Calculated properties

methylated amorphous SiO2 with 2.8 × 10¹⁴ Si-CH3/cm² and 1.4 × 10¹⁴ OH/cm² (SiOCH model), bis(cyclopentadienyl)ruthenium adsorbed on a full inhibitor layer of butylphosphonic acid (bound by BuPO3H2 + OH* → PC4H10O3* + H2O; 0.7 per nm²), lateral cell area: 1.45 nm² / transition-state theory on optB88-vdW//r²SCAN+rVV10 (remark: not checked against measurements; one patch of a glass that a learned potential made; the slab may have a lower form; with estimated vibrations) / Arrhenius parameter Ea of molecular desorption at 250 °C 0.81 eV / decadic logarithm of the molecular desorption rate constant in s⁻¹ at 150 °C 6.6 / decadic logarithm of the molecular desorption rate constant in s⁻¹ at 250 °C 8.4 / decadic logarithm of the molecular desorption rate constant in s⁻¹ at 350 °C 9.7
pristine Ru(0001), isopropoxodimethylaluminium adsorbed on a full inhibitor layer of (dimethylamino)trimethylsilane (bound by SiMe3(NMe2) → SiC5H14N* + ½ H2; 1.9 per nm²), lateral cell area: 1.57 nm² / transition-state theory on optB88-vdW//r²SCAN+rVV10 (remark: not checked against measurements; the inhibitors move aside, over an unknown barrier; with estimated vibrations) / Arrhenius parameter Ea of molecular desorption at 250 °C 1.13 eV / decadic logarithm of the molecular desorption rate constant in s⁻¹ at 150 °C 6.1 / decadic logarithm of the molecular desorption rate constant in s⁻¹ at 250 °C 8.7 / decadic logarithm of the molecular desorption rate constant in s⁻¹ at 350 °C 10.5
amorphous Al2O3 with 7.2 OH per nm², MoO2Cl2 adsorbed on a full inhibitor layer of ethanol (bound by EtOH + OH* → C2H5O* + H2O; 5.4 per nm²), less one molecule per cell,, 1.11 nm² cell / transition-state theory on rev-vdW-DF2//r²SCAN+rVV10 (remark: not checked against measurements; one patch of a glass that a learned potential made; the slab has a lower form; with estimated vibrations) / Arrhenius parameter Ea of molecular desorption at 400 °C 0.81 eV / decadic logarithm of the molecular desorption rate constant in s⁻¹ at 250 °C 10.5 / decadic logarithm of the molecular desorption rate constant in s⁻¹ at 400 °C 12.3
amorphous HfO2 with 6.7 OH/nm², MoCl5 adsorbed on a full inhibitor layer of 3-hexyne (bound by hexyne + H* → C6H11*; 2.5 per nm²), less one molecule per cell,, lateral cell area: 1.19 nm² / transition-state theory on HSE06-D3(BJ)//r²SCAN+rVV10 (remark: not checked against measurements; one patch of a glass that a learned potential made; with estimated vibrations) / Arrhenius parameter Ea of molecular desorption at 400 °C 2.11 eV / decadic logarithm of the molecular desorption rate constant in s⁻¹ at 250 °C -1.6 / decadic logarithm of the molecular desorption rate constant in s⁻¹ at 400 °C 2.9 / decadic logarithm of the molecular desorption rate constant in s⁻¹ at 550 °C 5.8
pristine Mo(110), pivalic acid adsorbed, lateral cell area: 1.12 nm² / transition-state theory on rev-vdW-DF2//r²SCAN+rVV10 (remark: this method missed its lab check on desorption) / Arrhenius parameter Ea of molecular desorption at 250 °C 1.85 eV / decadic logarithm of the molecular desorption rate constant in s⁻¹ at 150 °C -3.5 / decadic logarithm of the molecular desorption rate constant in s⁻¹ at 250 °C 0.8 / decadic logarithm of the molecular desorption rate constant in s⁻¹ at 350 °C 3.6 / decadic logarithm of the molecular desorption rate constant in s⁻¹ at 450 °C 5.6
amorphous Si3N4 with 4.3 NH2 and 4.3 NH per nm², HfCl4 adsorbed on a full inhibitor layer of 1,2,4-triazole (bound by triazole + NH2* → C2H2N3* + NH3; 3.4 per nm²), 1.16 nm² cell / transition-state theory on HSE06-D3(BJ)//r²SCAN+rVV10 (remark: not checked against measurements; one patch of a glass that a learned potential made; the slab has a lower form; with estimated vibrations) / Arrhenius parameter Ea of molecular desorption at 250 °C 1.59 eV / decadic logarithm of the molecular desorption rate constant in s⁻¹ at 150 °C -0.9 / decadic logarithm of the molecular desorption rate constant in s⁻¹ at 250 °C 2.7 / decadic logarithm of the molecular desorption rate constant in s⁻¹ at 350 °C 5.2
pristine W(110), (cyclopentadienyl)tris(dimethylamido)hafnium adsorbed on a full inhibitor layer of ethanol (bound by EtOH → C2H5O* + ½ H2; 6.7 per nm²), lateral cell area: 1.48 nm² / transition-state theory on r²SCAN+rVV10 (remark: not checked against measurements; with estimated vibrations) / Arrhenius parameter Ea of molecular desorption at 250 °C 0.65 eV / log10(A_des / s⁻¹) for molecular desorption at 250 °C 19.1 / decadic logarithm of the molecular desorption rate constant in s⁻¹ at 150 °C 11.3 / decadic logarithm of the molecular desorption rate constant in s⁻¹ at 250 °C 12.8
clean TiN(100), MoF6 adsorbed on a full inhibitor layer of butylphosphonic acid (bound by BuPO3H2 → PC4H10O3* + ½ H2; 5.6 per nm²), less one molecule per cell,, lateral cell area: 1.78 nm² / transition-state theory on rev-vdW-DF2//r²SCAN+rVV10 (remark: not checked against measurements; it binds more strongly between the inhibitors; the adsorbed precursor is ionized, so this holds only at about one per cell; with estimated vibrations) / Arrhenius parameter Ea of molecular desorption at 400 °C 1.07 eV / decadic logarithm of the molecular desorption rate constant in s⁻¹ at 250 °C 5.0 / decadic logarithm of the molecular desorption rate constant in s⁻¹ at 400 °C 7.3 / decadic logarithm of the molecular desorption rate constant in s⁻¹ at 550 °C 8.8
pristine Cu(111), HfCl4 adsorbed on a full inhibitor layer of methanesulfonic acid (bound by MeSO3H → CH3SO3* + ½ H2; 5.4 per nm²), lateral cell area: 1.48 nm² / transition-state theory on optB88-vdW//r²SCAN+rVV10 (remark: not checked against measurements; the reference layer relaxed to a lower form; with estimated vibrations) / Arrhenius parameter Ea of molecular desorption at 250 °C 1.01 eV / decadic logarithm of the molecular desorption rate constant in s⁻¹ at 150 °C 3.9 / decadic logarithm of the molecular desorption rate constant in s⁻¹ at 250 °C 6.2 / decadic logarithm of the molecular desorption rate constant in s⁻¹ at 350 °C 7.8
bare C54-TiSi2(001), tricarbonyl(trimethylenemethane)ruthenium adsorbed on a full inhibitor layer of bis(dimethylamino)dimethylsilane (bound by SiMe2(NMe2)2 → SiC4H12N* + C2H6N*; 1.3 per nm²), less one molecule per cell,, 1.57 nm² cell / transition-state theory on r²SCAN+rVV10 (remark: not checked against measurements; the slab has a lower form; with estimated vibrations) / Arrhenius parameter Ea of molecular desorption at 250 °C 2.09 eV / log10(A_des / s⁻¹) for molecular desorption at 250 °C 19.2 / decadic logarithm of the molecular desorption rate constant in s⁻¹ at 150 °C -5.7 / decadic logarithm of the molecular desorption rate constant in s⁻¹ at 250 °C -1.0 / decadic logarithm of the molecular desorption rate constant in s⁻¹ at 350 °C 2.3
amorphous TiO2 with 4.1 OH/nm², MoCl5 adsorbed on a full inhibitor layer of acetic acid (bound by AcOH + OH* → C2H3O2* + H2O; 4.1 per nm²), less one molecule per cell,, lateral cell area: 1.46 nm² / transition-state theory on optB88-vdW//r²SCAN+rVV10 (remark: not checked against measurements; one patch of a glass that a learned potential made; with estimated vibrations) / Arrhenius parameter Ea of molecular desorption at 400 °C 1.16 eV / decadic logarithm of the molecular desorption rate constant in s⁻¹ at 250 °C 7.4 / decadic logarithm of the molecular desorption rate constant in s⁻¹ at 400 °C 9.9 / decadic logarithm of the molecular desorption rate constant in s⁻¹ at 550 °C 11.5
amorphous InGaZnO4 with 6.9 OH per nm², MoO2Cl2 adsorbed on a full inhibitor layer of butanethiol (bound by BuSH + OH* → C4H9S* + H2O; 5.2 per nm²), less one molecule per cell,, 1.16 nm² cell / transition-state theory on r²SCAN+rVV10 (remark: not checked against measurements; one patch of a glass that a learned potential made; the slab has a lower form; with estimated vibrations) / Arrhenius parameter Ea of molecular desorption at 400 °C 0.57 eV / log10(A_des / s⁻¹) for molecular desorption at 400 °C 17.0 / decadic logarithm of the molecular desorption rate constant in s⁻¹ at 250 °C 11.5 / decadic logarithm of the molecular desorption rate constant in s⁻¹ at 400 °C 12.7